Calculated properties

Formula  Space group  System  Method  Result
monoclinic In32Te15S31Cl2  #8  -  DFT (r2SCAN)  magnetic moment per atom 0.00 μB per atom
orthorhombic Mg3B2N4  #68  -  hybrid DFT (HSE06)  magnetic moment per atom 0.00 μB per atom
triclinic Lu15MgTi7TaO40  #1  -  r2SCANh  ΔH_f -3.61 eV/atom
tetragonal ThMn2B2C  #139  (1 1 0) surface plane  DFT (r2SCAN)  work function Φ 3.55 eV
trigonal intermetallic NiPt3Sn4  #164  (10-11) surface plane, treated as non-magnetic  DFT (PBEsol)  work function Φ 4.40 eV
orthorhombic Ge3I4Br2  #43  -  r2SCAN+rVV10  density ρ 4.72 g/cm³; E_hull (compound itself excluded from the hull) 28 meV/atom; cohesive energy E_c 2.69 eV/atom
monoclinic Li6ZnGeSi2Te2Se8  #5  -  r2SCAN+rVV10  magnetic moment per atom 0.00 μB per atom
monoclinic CuSc15Ge8Se32  #12  -  hybrid DFT (HSE06)  theoretical E_g 0.00 eV
tetragonal titanium cobalt antimonide Ti5CoSb2  #140  -  DFT (r2SCAN)  density ρ 6.50 g/cm³; E_hull (compound itself excluded from the hull) 40 meV/atom; cohesive energy E_c 4.63 eV/atom; density of states at the Fermi energy 0.94 per eV per atom
tetragonal titanium tungsten nitride Ti4WN5  #87  -  DFT (r2SCAN)  density ρ 7.68 g/cm³; E_hull (compound itself excluded from the hull) 90 meV/atom; density of states at the Fermi energy 0.41 per eV per atom
tetragonal intermetallic Y3ZrPt12  #123  He in an interstitial position  DFT (r2SCAN)  ΔM_tot of the cell on adding one He atom 0.00 μ_B
ZrVB4  Pbam  (110) surface  DFT (r2SCAN)  surface formation energy 2.93 J m-2
cubic strontium aluminum oxide Sr2Al3O6  #217  -  hybrid DFT (HSE06)  theoretical E_g 1.05 eV
VPt3  Pm-3m  -  r2SCAN, for its lowest face  surface energy γ 1.93 J m-2; workfunction ϕ 5.15 eV
WMoO6  P3  -  DFT (r2SCAN)  atomic volume 14.9 Å³/atom
orthorhombic cadmium titanium oxide CdTiO3  #62  -  DFT (r2SCAN)  magnetic moment per atom 0.00 μB per atom